Calculated properties

With r²SCAN, we obtain for Li2GeMoO6 (space group R3) a formation energy of -2.07 eV/atom.